First-principles data

LAK on r2SCAN geometries run on non-crystalline InGaZnO4 formed by cooling at 3 kelvin per picosecond, In atom (neighbours O at 2.03, 2.17, 2.20, 2.28 and 2.42 Å; H at 1.80 Å; nearest metal Ga at 2.96 Å; 1.8 Å from the defect) at interstitial H (charge -1; as H on metal; nearest metals In at 1.8 Å, Zn at 1.9 Å, Zn at 2.1 Å, Zn at 2.3 Å and In at 3.2 Å) (remark: such values missed their lab check, which had only other elements; a learned potential made the glass; usually not the lowest form at this charge; includes a lasting rearrangement of the glass) finished: C_Q(¹¹⁵In) = -365 MHz, quadrupolar asymmetry parameter η_Q = 0.60